Calculated properties

formula  theory  remark  result
Bi3Se4(0001)/hexagonal ZnS(0001)A [4H polytype] Schottky contact  r2SCAN+rVV10 with HSE06 band edges  this method failed a lab check: a barrier's change between two metals on one substrate  Schottky barrier to the conduction band 0.941 eV; Schottky barrier to the valence band 2.50 eV
hexagonal C(0001)/TiO2(101) [I4_1/amd] Schottky contact  r2SCAN+rVV10 with HSE06 band edges  this method failed a lab check: a barrier's change between two metals on one substrate  Schottky barrier to the conduction band 0.297 eV; Schottky barrier to the valence band 3.30 eV
Al3Sc(111) coating on ThO2(111)  r2SCAN+rVV10 with HSE06 band edges  -  Schottky barrier to the conduction band 1.68 eV
TbAs(100)/NaYS2(10-14) Schottky contact  r2SCAN+rVV10 with HSE06 band edges  this method failed a lab check: a barrier's change between two metals on one substrate; 4f levels left out  Schottky barrier to the conduction band 0.796 eV; Schottky barrier to the valence band 2.39 eV